According to PBEsol on HSE06 geometries, Fe_Ga–H_i in monoclinic Ga2O3 (charge +1, spin 5/2, on the Ga site with 6 O at a mean 2.00 Å, about Cs symmetry, nucleus: Ga with 6 O at 1.93 to 2.08 Å, 3.06 Å from the atom with the most spin, mean of 2 alike) has a ⁶⁹Ga quadrupole coupling constant of 8.65 MHz and an atomic spin population (Voronoi partitioning) of 0.006 electrons.
At the PBEsol on HSE06 geometries level, F_N–V_Ga in GaN (charge +1, spin 1, about Cs symmetry, nucleus: Ga with 4 N at 1.93 to 1.95 Å, 1.93 Å from the atom with the most spin, mean of 2 alike) (remark: the ground state is unsure) shows a ⁶⁹Ga quadrupole coupling constant of 10.8 MHz and an atomic spin population (Voronoi partitioning) of -0.003 electrons.
According to PBEsol on HSE06 geometries, Os_Ga in ZnGaInO4 [P2/m, monoclinic] (Ga and Zn ordered in rows, charge +2, spin 1/2, about Cs symmetry, nucleus: Ga with 4 O at 1.87 to 1.93 Å, 3.19 Å from the atom with the most spin) has a ⁶⁹Ga quadrupole coupling constant of 11.8 MHz and an atomic spin population (Voronoi partitioning) of -0.003 electrons.